Simulation summary

Task: estimate the r2SCAN meta-GGA result for trigonal Nb₁₉Ge₅ (space group P-3).
Answer: ρ 8.56 g/cm^3, energy relative to competing phases 13 meV/atom, cohesive energy of the solid 6.21 eV atom⁻¹ and D(E_F) 0.92 per eV per atom

Task: estimate the r2SCAN+rVV10 result for Bi2Hg4TaO4F4 (space group P-1).
Answer: ρ 10.56 g/cm^3, energy relative to competing phases 53 meV/atom, cohesive energy of the solid 3.93 eV atom⁻¹ and D(E_F) 0.07 per eV per atom

Q: What does r2SCAN+U+rVV10 give for normal spinel magnesium orthotitanate (space group Fd-3m)?
A: The ρ is 3.64 g/cm^3.
In the lab, it shows a density of 3.52 g/cm³ (single crystal, synthetic octahedral crystals, specific gravity).

Task: estimate the r2SCAN meta-GGA result for tetragonal Be₂Si₃C₄ (space group P-4m2).
Answer: ρ 3.04 g/cm^3, energy relative to competing phases 136 meV/atom and cohesive energy of the solid 5.94 eV atom⁻¹

Task: estimate the r2SCAN meta-GGA result for orthorhombic TlFe₂Te₂ (space group Cmmm).
Answer: ρ 7.37 g/cm^3 and cohesive energy of the solid 3.34 eV atom⁻¹

Task: estimate the r2SCAN+rVV10 result for orthorhombic ordered Mg₀.₅Zn₀.₅Se (space group Pmn2₁).
Answer: ρ 4.25 g/cm^3, energy relative to competing phases 25 meV/atom and cohesive energy of the solid 3.35 eV atom⁻¹

Q: What does r2SCAN meta-GGA give for tetragonal NiPdCu₆Be (space group I4mm)?
A: The ρ is 9.09 g/cm^3, the energy relative to competing phases is 34 meV/atom, the cohesive energy of the solid is 4.10 eV atom⁻¹ and the D(E_F) is 0.28 per eV per atom.

Q: What does r2SCAN meta-GGA give for triclinic La₈LuSc₅Al₂O₂₄ (space group P-1)?
A: The ρ is 6.27 g/cm^3, the energy relative to competing phases is 29 meV/atom and the cohesive energy of the solid is 7.03 eV atom⁻¹.

Task: estimate the r2SCAN meta-GGA result for orthorhombic Hf₂TiO₆ (space group Pbcn).
Answer: ρ 8.08 g/cm^3, energy relative to competing phases 22 meV/atom and cohesive energy of the solid 7.45 eV atom⁻¹

Task: estimate the r2SCAN meta-GGA result for rhombohedral tantalum carbide (space group R-3m).
Answer: ρ 14.44 g/cm^3, energy relative to competing phases 9 meV/atom, cohesive energy of the solid 8.46 eV atom⁻¹ and D(E_F) 0.26 per eV per atom
Experiment gives TaC (NaCl type, Fm-3m) a cohesive energy of 8.49 eV per atom. Experiment gives TaC (cubic, Fm-3m) a density of 14.65 g/cm³ (single crystal, 298 K).

Q: What does r2SCAN meta-GGA give for YScO2(O2) (space group Cm)?
A: The ρ is 4.67 g/cm^3, the energy relative to competing phases is 77 meV/atom and the cohesive energy of the solid is 6.39 eV atom⁻¹.

Task: estimate the r2SCAN meta-GGA result for tetragonal ordered Hg₀.₇₅Zn₀.₂₅S (space group I-42m).
Answer: ρ 6.82 g/cm^3, energy relative to competing phases 30 meV/atom and cohesive energy of the solid 2.23 eV atom⁻¹

Task: estimate the r2SCAN meta-GGA result for HoS (space group Fm-3m).
Answer: ρ 7.98 g/cm^3, energy relative to competing phases -27 meV/atom and D(E_F) 0.42 per eV per atom

Task: estimate the r2SCAN+rVV10 result for orthorhombic HOF (space group P2₁2₁2₁).
Answer: ρ 2.23 g/cm^3, energy relative to competing phases 666 meV/atom and cohesive energy of the solid 2.47 eV atom⁻¹

Q: What does r2SCAN meta-GGA give for tetragonal NaHg₂InTe₄ (space group I-4)?
A: The ρ is 5.92 g/cm^3, the energy relative to competing phases is 30 meV/atom and the cohesive energy of the solid is 2.13 eV atom⁻¹.

Task: estimate the r2SCAN meta-GGA result for tetragonal Cu₉Be₅AuSi₅S₂₀ (space group I-4).
Answer: ρ 3.95 g/cm^3, energy relative to competing phases 23 meV/atom and cohesive energy of the solid 4.20 eV atom⁻¹

Task: estimate the r2SCAN meta-GGA result for monoclinic MgCdZn₂Sb₄ (space group P2₁).
Answer: ρ 5.88 g/cm^3, energy relative to competing phases 23 meV/atom and cohesive energy of the solid 2.14 eV atom⁻¹

Q: What does r2SCAN meta-GGA give for rhombohedral BeZr₆I₁₂ (space group R-3)?
A: The ρ is 5.29 g/cm^3, the energy relative to competing phases is -50 meV/atom and the cohesive energy of the solid is 3.85 eV atom⁻¹.

Task: estimate the r2SCAN meta-GGA result for Mg7Si8O22(O2) (space group C2/m).
Answer: ρ 2.86 g/cm^3, energy relative to competing phases 50 meV/atom and cohesive energy of the solid 5.95 eV atom⁻¹

Task: estimate the r2SCAN meta-GGA result for GaGeCN (space group P3m1).
Answer: ρ 5.97 g/cm^3, energy relative to competing phases 219 meV/atom and cohesive energy of the solid 4.87 eV atom⁻¹

Task: estimate the r2SCAN meta-GGA result for rhombohedral HgBe₄Te₄S (space group R3m).
Answer: ρ 5.58 g/cm^3, energy relative to competing phases 114 meV/atom and cohesive energy of the solid 3.22 eV atom⁻¹

Q: What does r2SCAN+rVV10 give for tetragonal Mg₆Nb₂Cd (space group P4/nmm) (non-spin-polarized)?
A: The ρ is 3.88 g/cm^3, the cohesive energy of the solid is 2.81 eV atom⁻¹ and the D(E_F) is 0.571 per eV per atom.

Q: What does r2SCAN+rVV10 give for rhombohedral Lu₂SbSe (space group R-3m)?
A: The ρ is 9.27 g/cm^3, the energy relative to competing phases is 18 meV/atom, the cohesive energy of the solid is 5.19 eV atom⁻¹ and the D(E_F) is 0.36 per eV per atom.

Task: estimate the r2SCAN meta-GGA result for orthorhombic YGa₂N₃ (space group Cmc2₁).
Answer: ρ 5.67 g/cm^3 and cohesive energy of the solid 5.01 eV atom⁻¹